Calculated properties

Formula	Symmetry	System	Theory	Remark	Result
copper (Cu)	R-3m	(0001) slab, slab thickness = 12.4 Å	rev-vdW-DF2	-	average DOS within approximately ±0.2 eV of the Fermi level 0.336 states/eV per atom
Y5RhAu4	P4/mmm	(110) slab, slab thickness = 7.5 Å	LDA	-	average DOS within approximately ±0.2 eV of the Fermi level 0.748 states/eV per atom
La2PtSn2	C2/m	(010) slab, slab thickness = 4.6 Å	HSE06	-	average DOS within approximately ±0.2 eV of the Fermi level 0.486 states/eV per atom
chromium tetraphosphide (CrP4)	-	film, in (001) orientation,, ~11 Å thick	r²SCAN	doubtful	average DOS within approximately ±0.2 eV of the Fermi level 0.195 states/eV per atom; spin polarization near E_F -3.80 %; largest atomic spin magnetic moment 2.157 μ_B